DFT results

compound, space group, case, method, remark, result, measured
PbSSeZn, P4/mmm, -, DFT (LDA), -, density of electronic states g(E) within roughly 0.2 eV on either side of the Fermi level 0.202 states/eV per atom; average electron speed at the Fermi level 7.671 10⁵ m/s, -
CdHgSTe, P3m1, -, PET-OMat-S (machine-learned potential), -, modulus of rigidity (Hill average) 8.10 GPa; polycrystalline Young's modulus (Hill) 22.73 GPa; C11 52.77 GPa; C12 33.67 GPa; C13 27.39 GPa; C33 71.27 GPa, -
LaLuO3, P3m1, -2.4% biaxial strain in the (0001) plane, HSE06@PBE, -, "calculated direct gap Eg,dir 6.257 eV", "unstrained LaLuO3 (perovskite, Pnma): optical gap 5.6 eV"
body-centered cubic Ag, -, -, PBE+D3, -, density of electronic states g(E) within roughly 0.2 eV on either side of the Fermi level 0.282 states/eV per atom; average electron speed at the Fermi level 13.74 10⁵ m/s, -
K2NaGaP2, Ibam, -3% uniaxial strain along [010], DFT (PBE), doubtful, harmonic mean of the directional hole effective masses 2.200 m_0, -
AsClInLu, -, two-dimensional crystal, r²SCAN+D4, -, in-plane ⟨Y2D⟩ 58.56 N/m, -
AsBeLi, P4/nmm, "+2% strain along [100], no Poisson relaxation", WC, -, me* 0.30 m_0, -
GeMo2Si7Ta2, P4mm, -, DFT (r2SCAN), -, E_f -0.4 eV atom⁻¹, -
CN3Ta4, Pm-3m, -, DFT (PBEsol), -, atomic volume 11 A^3/atom, -
Al8C3Si3, Cm, +2% biaxial strain in the (001) plane, DFT (PBEsol), -, density of electronic states g(E) within roughly 0.4 eV on either side of the Fermi level 0.228 states/eV per atom; strain energy per atom 5.404 meV per atom; avg. in-plane stress (+ = tension) 2.049 GPa, -
In2Ga3As5, R3m, -, AM05, doubtful: it includes the strain energy of another functional's geometry, E_f -0.3 eV atom⁻¹, -
MnCoNi6, P4/mmm, -, MACE-MPA-0 (machine-learned potential), -, "C44 127.9 GPa; Voigt-Reuss-Hill Poisson ratio ν_VRH 0.280; polycrystalline longitudinal elastic wave velocity vl 6.171 km s⁻¹; speed of sound (shear waves, polycrystal) 3.411 km s⁻¹; elastic-constant Debye temperature TD 505.4 K", -
TiCoNiGa, P4mm, on the lattice of TiCoNiAl, DFT (r2SCAN), -, density of electronic states g(E) within roughly 0.2 eV on either side of the Fermi level 0.421 states/eV per atom; average electron speed at the Fermi level 4.248 10⁵ m/s; electron spin polarization in an energy window around EF 27.84 %; max. atomic spin moment ms 1.294 Bohr magnetons, -
O2Sn, -, "two-dimensional crystal, uniaxial strain of +2% in the sheet plane, transverse to the shortest primitive vector, no Poisson relaxation", hybrid DFT (HSE06), -, calculated bandgap energy 4.3 eV, -
2H-CuO2Y, P63/mmc, at 6 GPa, r²SCAN+rVV10, -, me* 0.78 m_0, -
HfO4Sn, P-4m2, at the lattice parameters of HfTiO4, GW (G0W0 from PBE), -, calculated bandgap energy 3.4 eV, -